Cu₂Co (space group No. 164)
functional: HSE12
magnetization M: 0.68 μB per atom

Ba2IrPdO6 (space group Fm-3m), on the lattice of Ba2IrNiO6
functional: TM
magnetization M: 0.34 μB per atom

GdHAt2 (space group P63/mmc)
functional: HSE06+D3(BJ)
magnetization M: 1.75 μB per atom

NiZrO₃ (space group No. 148), biaxial ε∥ = +1%, (10-10) plane
functional: LDA
magnetization M: 0.40 μB per atom

Cu2NiO2 (space group P-3m1)
functional: PBEsol
magnetization M: 0.17 μB per atom

VClBr₃ (space group No. 31), 2 GPa
functional: rVV10
magnetization M: 0.20 μB per atom

CoMn₃Ni₄ (space group No. 123), +1.6% uniaxial deformation along [110]
functional: PBEsol
remark: not the ground state
magnetization M: 0.98 μB per atom

C38-type manganese aluminum germanide, 5 GPa
functional: LDA
magnetization M: 0.66 μB per atom
observed: MnAlGe (Cu2Sb type, P4/nmm) at ambient pressure: saturation moment per atom 0.567 μB